Simulation summary

Crystal	Space group	System	Method	Remark	Result
vanadium(IV) sulfide	No. 164	nanosheet, 1 layer thick	r²SCAN	doubtful: it includes the strain energy of another functional's geometry	formation energy -0.96 eV/atom
ZrV2N3	P-3m1	-	PBEsol	-	formation energy -1.37 eV/atom
Hf3C2N	C2/m	-	PBEsol	-	lattice parameter along the a axis 5.593 angstrom; unit-cell parameter b 9.698 angstrom; c 3.233 angstrom
lutetium orthoniobate (001)	No. 4	16.0 Å slab	PBE	-	surface formation energy 1.70 J m-2
Ag-Cu-Al compound Ag2CuAl2	No. 71	(010) surface plane, 5.9 Å slab	SevenNet-l3i5 (machine-learned potential)	-	surface formation energy 1.11 J m-2
GeAlAsSe	No. 123	-	PBE	-	lattice parameter along the a axis 3.863 angstrom; c 5.438 angstrom; calculated density 5.188 g/cm3; mean distance to the closest neighbouring atom 2.719 angstrom; separation of the closest pair of atoms 2.719 angstrom
tungsten ruthenium nitride (WRuN)	No. 129	(100) surface plane, 5.7 Å slab	PBE	doubtful: the cells may differ in a second way, such as a distortion that only some of them made, so their differences needn't come from the stated change	surface formation energy 2.21 J m-2
In2SeS	Cm	sheet, 1 layer	PBE+D3(BJ)	-	cleavage energy 0.29 J m-2